First-principles data

formula & space group & method & result \\
\hline
LaYPdSe$_3$ & P2$_1$/m & DFT-r2SCAN & m*$_{DOS}$ (electrons) 0.55 m_e; electron effective density of states (Nc) at 300 K 1e+19 per cm³; energy of the next conduction band above the lowest one 0.33 eV; hole eff. mass 1.4 m_e; hole DOS effective mass 1.8 m_e; effective density of states in the valence band at 300 K 5.8e+19 per cm³ \\
La6CTe5 & C2/m & r2SCAN+rVV10 & R(450 nm) 27 %; R(550 nm) 20 %; R(633 nm) 21 %; R(650 nm) 20 % \\
BaAu6Bi2 & Immm & r2SCAN+rVV10 & width of the hyperbolic region 0.00 eV; ⟨ε$_2$^inter⟩ (800–2500 nm) 29 \\
Nb2AuAl & I4/mmm & DFT-r2SCAN & cell volume per atom 17 A^3/atom \\
Hf$_6$ZnSb$_2$ & P$\bar{6}$2m & DFT-r2SCAN & CIE 1976 lightness 77; CIELAB a* 0.00; CIELAB yellow-blue coordinate b* 2; chroma in the CIE L*a*b* colour space 2 \\
La$_2$Pd$_4$Ge$_3$Si & P$\bar{4}$m2 & DFT-r2SCAN & mean Bader charge on lanthanum atoms 1.60 e; mean Bader charge on palladium atoms -0.79 e; mean Bader charge on germanium atoms -0.08 e; mean Bader charge on silicon atoms 0.17 e \\
Sc$_2$MgZr$_4$ & Cmmm & DFT-r2SCAN & imaginary part of the interband dielectric function at 3 eV 14; imaginary part of the interband dielectric function at 5 eV 6.1 \\
FeRh15Ir4 & P4/mmm & DFT-r2SCAN & 3d orbital population per Fe atom (occupied states) 6.4; E$_F$-referenced center of mass of the occupied Fe 3d partial DOS -3.67 eV; 4d orbital population per Rh atom (occupied states) 8.2; E$_F$-referenced center of mass of the occupied Rh 4d partial DOS -3.20 eV; 5d orbital population per Ir atom (occupied states) 7.8; E$_F$-referenced center of mass of the occupied Ir 5d partial DOS -3.57 eV \\